Simulation summary

α-gallium(III) nitride, nearest-neighbor In_{Ga}–Va_{Ga} pair, charge -2, spin 1/2, about Cs symmetry, nucleus: Ga with 4 N at 1.90 to 1.97 Å, 1.9 Å from the atom with the most spin, mean of 2 alike | DD-PBE0 on HSE06 geometries (remark: the isotropic part lacks core polarization) | isotropic hf interaction constant a of ⁶⁹Ga: -88.2 MHz | dipolar hyperfine coupling T(⁶⁹Ga) (A∥ = A_iso + 2T): 0.83 MHz